Computed values

- Nd2TiN2S2 (Fmm2): r2SCAN, of the electrons alone, at long wavelengths index of refraction 3.071, optical anisotropy Δn 0.282
- Li2MoO4 (I-42m): r2SCAN, of the electrons alone, at long wavelengths index of refraction 1.678, optical anisotropy Δn 0.074
- rhombohedral CsLuO2 (cesium lutetium oxide) (R3): r2SCAN, of the electrons alone, at long wavelengths index of refraction 1.692, optical anisotropy Δn 0.026
- orthorhombic PtSi2As2 (Pmmn): r2SCAN, of the electrons alone, at long wavelengths index of refraction 3.606, optical anisotropy Δn 0.575
- B1 lead sulfide: r2SCAN, of the electrons alone, at long wavelengths index of refraction 3.737, optical anisotropy Δn 0.000; vs experimental value: refractive index 4.3 (galena, single crystal, absorbing crystal)
- tetragonal Cu2BeCl4 (copper beryllium chloride) (I-42m): r2SCAN, of the electrons alone, at long wavelengths index of refraction 1.865, optical anisotropy Δn 0.015
- hexagonal boron oxide (B2O3) (P61): r2SCAN, of the electrons alone, at long wavelengths index of refraction 1.726, optical anisotropy Δn 0.016; vs experimental value: B2O3 (amorphous, vitreous): refractive index 1.463 (287.6 K); B2O3 (hexagonal, P3121): size of the birefringence 0.033
- wurtzite lithium fluoride (P63mc): r2SCAN, of the electrons alone, at long wavelengths index of refraction 1.353, optical anisotropy Δn 0.004; vs experimental value: LiF (Fm-3m): refractive index 1.392 (single crystal, average index)
- rhombohedral Na5Li3Nb8O24 (sodium lithium niobium oxide) (R3): r2SCAN, of the electrons alone, at long wavelengths index of refraction 2.181, optical anisotropy Δn 0.079
- cubic potassium borohydride (KBH4) (F-43m): r2SCAN, of the electrons alone, at long wavelengths index of refraction 1.436, optical anisotropy Δn 0.000; vs experimental value: refractive index 1.494 (cubic, at 589 nm)
- ε-vanadyl phosphate (Cc): r2SCAN, of the electrons alone, at long wavelengths index of refraction 2.062, optical anisotropy Δn 0.163
- rhombohedral CaMg2TeO6 (R3): r2SCAN, of the electrons alone, at long wavelengths index of refraction 1.820, optical anisotropy Δn 0.021
- La3Sb5O12 (I-43m): r2SCAN, of the electrons alone, at long wavelengths index of refraction 2.115, optical anisotropy Δn 0.000
- monoclinic sodium tellurite (Na2TeO3) (Cm): r2SCAN, of the electrons alone, at long wavelengths index of refraction 1.789, optical anisotropy Δn 0.162
- rhombohedral PbBi2S4 (lead bismuth sulfide) (R-3m): PBEsol, of the electrons alone, at long wavelengths index of refraction 3.635, optical anisotropy Δn 0.919
- tetragonal Cs2HgF4 (cesium mercury fluoride) (I4/mmm): r2SCAN, of the electrons alone, at long wavelengths index of refraction 1.599, optical anisotropy Δn 0.024
- cubic magnesium hexafluorozirconate: r2SCAN, of the electrons alone, at long wavelengths index of refraction 1.398, optical anisotropy Δn 0.000
- monoclinic LuBeF5 (lutetium beryllium fluoride) (C2/c): r2SCAN, of the electrons alone, at long wavelengths index of refraction 1.395, optical anisotropy Δn 0.033
- layered perovskite KSr2Nb3O10: r2SCAN, of the electrons alone, at long wavelengths index of refraction 2.041, optical anisotropy Δn 0.193
- orthorhombic CaPb2F6 (calcium lead fluoride) (Immm): r2SCAN, of the electrons alone, at long wavelengths index of refraction 1.697, optical anisotropy Δn 0.014
- trigonal lithium barium phosphate (LiBaPO4) (P31c): r2SCAN, of the electrons alone, at long wavelengths index of refraction 1.642, optical anisotropy Δn 0.019
- tetragonal KNaB10C2 (P4/nmm): r2SCAN, of the electrons alone, at long wavelengths index of refraction 2.373, optical anisotropy Δn 0.083
- orthorhombic sodium tellurate (Na2TeO4) (Imma): r2SCAN, of the electrons alone, at long wavelengths index of refraction 1.674, optical anisotropy Δn 0.275
- orthorhombic BiSbS2I2 (Pmn21): r2SCAN, of the electrons alone, at long wavelengths index of refraction 2.838, optical anisotropy Δn 0.855